Computed values

Within LAK with a full core hole on r2SCAN geometries, an O atom (of a hydroxyl; neighbours Ga at 1.96 Å (which has 4 O), In at 2.20 Å (6 O), In at 2.49 Å (6 O); H at 0.982 Å; 0.98 Å from the defect) at interstitial H (charge +1; as a hydroxyl; nearest metals Zn at 2.4 Å, Ga at 2.5 Å, Ga at 2.6 Å, In at 2.8 Å and In at 3.0 Å) in a-InGaZnO4 (low density, 4.75 g/cc) (remark: such values missed their lab check; a learned potential made the glass; includes a lasting rearrangement of the glass) is found to have a defect-induced shift of the same atom's O K-edge onset of 2.10 eV and a centre-of-gravity shift of the O K-edge absorption spectrum with respect to the same atom in the defect-free cell of 1.35 eV.